[r2SCAN molecular dynamics] p(2×2)-reconstructed Si(100) (initially bare, buckled dimers) after an uptake of 13.5 F atoms nm⁻², one impact of a neutral 25 eV H atom, θ = 0° from the surface normal, impact parameter b = 0.72 Å (F, height 1.0 Å) and 1.81 Å (Si, depth 0.2 Å), T_slab = 0 K, depth = 0 at the topmost host atom, negative above (remark: one trajectory, not a mean): substrate kinetic energy E_k at 5.7 fs = 0.09 eV, substrate kinetic energy E_k at 6.6 fs = 0.11 eV, substrate kinetic energy E_k at 12.5 fs = 0.53 eV, substrate kinetic energy E_k at 15.4 fs = 1.44 eV, substrate kinetic energy E_k at 25.3 fs = 1.44 eV, substrate kinetic energy E_k at 34.7 fs = 1.69 eV